Computed values

Calculations on RbPCl3F in P1 with AM05 (remark: doubtful) yield an electron effective mass m* of 5.33 m_e.